formula & system & theory & remark & electromechanical coupling coefficient k_t² [%] \\
\hline
wurtzite AlN co-doped with Zn (16.7% of cation sites) and Ti (16.7% of cation sites) & σ = 0, single SQS configuration, Al32Zn8Ti8N48 & DFT-PBEsol & the same calculation in r2SCAN+rVV10 missed its lab check & 8.2 \\
wurtzite AlN co-doped with Mg (16.7% of cation sites) and Si (16.7% of cation sites) & (0001) film, -3% biaxial strain, one Al32Mg8Si8N48 SQS & DFT (LDA) & the same calculation in r2SCAN+rVV10 missed its lab check & 3.1 \\
wurtzite BeO with 16.7% Zn on the cation sublattice & σ = 0, single SQS configuration, Be40Zn8O48 & DFT-HSE06 & not checked against measurements & 0.6 \\
wurtzite AlN with 41.7% Sc on the cation sublattice & σ = 0, single SQS configuration, Al28Sc20N48 & DFT-r2SCAN & the same calculation in r2SCAN+rVV10 missed its lab check; functionals disagree widely & 25.1 \\
wurtzite-type AlN substituted with magnesium on 12.5% of the cation sites and compensating nitrogen vacancies on 4.17% of the nitrogen sites & σ = 0, single SQS configuration, Al42Mg6N46 & DFT-r2SCAN & the same calculation in r2SCAN+rVV10 missed its lab check & 9.7 \\
wurtzite AlN co-doped with Ga (4.17% of cation sites) and Y (4.17% of cation sites) & σ = 0, single SQS configuration, Al44Ga2Y2N48 & DFT-PBEsol & the same calculation in r2SCAN+rVV10 missed its lab check & 8.0 \\
wurtzite Al0.67Sc0.33N with Zn on 4.17% of the cation sites and O on 4.17% of the anion sites & σ = 0, single SQS configuration, Al30Sc16Zn2N46O2 & DFT-HSE06 & the same calculation in r2SCAN+rVV10 missed its lab check & 26.3 \\
wurtzite AlN co-doped with Zn (16.7% of cation sites) and Zr (16.7% of cation sites) & (0001) film, +1% biaxial strain, one Al32Zn8Zr8N48 SQS & r²SCAN+rVV10 & this method missed its lab check & 15.4 \\
wurtzite AlN with In on 25% of the cation sites, with the dopants filling adjacent basal planes in turn & stress-free, Al36In12N48 cell & r²SCAN+rVV10 & this method missed its lab check & 4.0 \\
wurtzite Al0.67Sc0.33N with 8.33% Y on the cation sublattice & (0001) film, +1% biaxial strain, one Al28Sc16Y4N48 SQS & r²SCAN+rVV10 & this method missed its lab check & 27.4 \\
wurtzite AlN with 41.7% Sc on the cation sublattice & (0001) film, +3% biaxial strain, one Al28Sc20N48 SQS & DFT-r2SCAN & the same calculation in r2SCAN+rVV10 missed its lab check; functionals disagree widely & 47.8 \\
O-doped wurtzite Al0.67Sc0.33N with O on 12.5% of anion sites and charge-compensating vacancies on 4.17% of cation sites & σ = 0, single SQS configuration, Al30Sc16N42O6 & DFT-r2SCAN & the same calculation in r2SCAN+rVV10 missed its lab check & 20.3 \\
wurtzite AlN with 16.7% Gd on the cation sublattice & (0001) film, -3% biaxial strain, one Al40Gd8N48 SQS & DFT-PBEsol & the same calculation in r2SCAN+rVV10 missed its lab check & 3.2 \\
wurtzite Al0.75Sc0.25N with Ga on 8.33% of the cation sites & (0001) film at +3% biaxial strain, one quasi-random Al32Sc12Ga4N48 cell & r²SCAN+rVV10 & this method missed its lab check & 28.7 \\
wurtzite Al0.83Sc0.17N with 12.5% Lu on the cation sublattice & σ = 0, single SQS configuration, Al34Sc8Lu6N48 & r²SCAN+rVV10 & this method missed its lab check & 17.5 \\
wurtzite GaN with Zn on 8.33% of the cation sites and Zr on 8.33% of the cation sites & stress-free, one quasi-random Ga40Zn4Zr4N48 cell & DFT-r2SCAN & not checked against measurements & 3.2 \\
wurtzite Ga0.75Sc0.25N with La on 12.5% of the cation sites & stress-free, one quasi-random Ga30Sc12La6N48 cell & r²SCAN+rVV10 & not checked against measurements & 10.8 \\
wurtzite-structure AlN with an overall cation-site La fraction of 8.33% and the dopants filling adjacent cation layers along c in turn & fully relaxed Al44La4N48 supercell & DFT-HSE06 & the same calculation in r2SCAN+rVV10 missed its lab check & 7.5 \\
wurtzite AlN with 25% In on the cation sublattice & σ = 0, single SQS configuration, Al36In12N48 & DFT (LDA) & the same calculation in r2SCAN+rVV10 missed its lab check & 6.0 \\
wurtzite AlN co-doped with Zn (4.17% of cation sites) and Zr (4.17% of cation sites) & σ = 0, single SQS configuration, Al44Zn2Zr2N48 & DFT-HSE06 & the same calculation in r2SCAN+rVV10 missed its lab check & 8.4 \\
wurtzite GaN with 50% Gd on the cation sublattice & σ = 0, single SQS configuration, Ga24Gd24N48 & DFT-HSE06 & not checked against measurements & 15.8 \\
wurtzite ZnO doped with Mg (25% of all cation sites), with the dopants restricted to alternating c-planes & fully relaxed Zn36Mg12O48 supercell & DFT-HSE06 & not checked against measurements & 9.9 \\
wurtzite AlN with In on 8.33% of the cation sites & (0001) film at +1% biaxial strain, one quasi-random Al44In4N48 cell & r²SCAN+rVV10 & this method missed its lab check & 8.2 \\
wurtzite AlN with Be on 16.7% of the cation sites and Si on 16.7% of the cation sites & stress-free, one quasi-random Al32Be8Si8N48 cell & DFT (LDA) & the same calculation in r2SCAN+rVV10 missed its lab check & 6.0 \\
wurtzite GaN with 8.33% Sc on the cation sublattice & (0001) film, -1% biaxial strain, one Ga44Sc4N48 SQS & DFT-r2SCAN & not checked against measurements & 1.6 \\
wurtzite Al0.67Sc0.33N with 25% Ga on the cation sublattice & σ = 0, single SQS configuration, Al20Sc16Ga12N48 & r²SCAN+rVV10 & this method missed its lab check & 16.2 \\
wurtzite GaN with Ca on 6.25% of the cation sites and compensating vacancies on 2.08% of the N sites & stress-free, one quasi-random Ga45Ca3N47 cell & DFT-HSE06 & not checked against measurements & 3.2 \\
wurtzite GaN co-doped with Zn (16.7% of cation sites) and Hf (16.7% of cation sites) & σ = 0, single SQS configuration, Ga32Zn8Hf8N48 & r²SCAN+rVV10 & not checked against measurements & 7.4 \\
wurtzite AlN co-doped with Sr (25% of cation sites) and Ti (25% of cation sites) & σ = 0, single SQS configuration, Al24Sr12Ti12N48 & DFT (LDA) & the same calculation in r2SCAN+rVV10 missed its lab check & 12.7 \\
Si-substituted wurtzite Al0.75Sc0.25N (cation-site fraction 6.25%) with compensating cation vacancies (cation-site fraction 2.08%) & σ = 0, single SQS configuration, Al32Sc12Si3N48 & r²SCAN+rVV10 & this method missed its lab check & 16.0 \\
wurtzite Al0.75Sc0.25N with 8.33% La on the cation sublattice & (0001) film, +3% biaxial strain, one Al32Sc12La4N48 SQS & DFT-PBEsol & the same calculation in r2SCAN+rVV10 missed its lab check & 31.3 \\
wurtzite Zn0.67Mg0.33O with 8.33% Be on the cation sublattice & σ = 0, single SQS configuration, Zn28Mg16Be4O48 & DFT-r2SCAN & not checked against measurements & 11.7 \\